[r²SCAN] Al3Nb (#139), dissolved K, rich limits set by the pure elements or spontaneous vacancies, ignoring other compounds (remark: this method missed its lab check; this route is in doubt): equilibrium E_a for Al-vacancy-assisted diffusion from the ground-state site, Nb-rich = 3.22 eV, equilibrium activation energy for diffusion by the Al vacancy mechanism, relative to its most stable site (Al-rich limit) = 5.59 eV
[optB86b-vdW on r²SCAN geometries] ScAl (Pm-3m), dissolved Bi, rich limits set by the pure elements or spontaneous vacancies, ignoring other compounds (remark: the same calculation in r2SCAN missed its lab check; this route is in doubt): equilibrium E_a for Al-vacancy-assisted diffusion from the ground-state site, Sc-rich = 2.57 eV, equilibrium activation energy for diffusion by the Al vacancy mechanism, relative to its most stable site (Al-rich limit) = 3.52 eV